Compound & System & Theory & Remark & log10 of the first-order rate constant for barrier crossing in 1/s at 400 °C & log10 of the first-order rate constant for barrier crossing in 1/s at 550 °C & log10 of the first-order rate constant for barrier crossing in 1/s at 700 °C \\
\hline
otherwise clean GaP(110) & reaction Ga(CH3)2* → GaCH3* + CH3* (decomposition of an adsorbed fragment; the group's CH3 moves to a surface Ga atom that is bonded to its site, and its Ga atom bonds to a surface Ga atom that is bonded to its site) at two bonded surface atoms (Ga-CH3 and P-Ga(CH3)2), A$_{cell}$ = 1.25 nm² & transition-state theory on RPBE//r²SCAN+rVV10 & r2SCAN+rVV10 missed its lab check on barriers & 8.7 & 9.3 & 9.8 \\